Computed values

Formula; Space group; System; Theory; Remark; Heat of formation [eV/atom]
GeSnSe₄; -; two-dimensional crystal; DFT (PBEsol); -; -0.2
AlLuS₃; C2/m, #12; -; DFT (PBE); -; -1.5
vanadium diselenide (VSe₂); P3̄m1, #164; -; PET-OMat-S (machine-learned potential); doubtful: it includes the strain energy of another functional's geometry; -0.7
TiWN₂; P3m1, #156; -; DFT-LDA; doubtful: it includes the strain energy of another functional's geometry; -1.3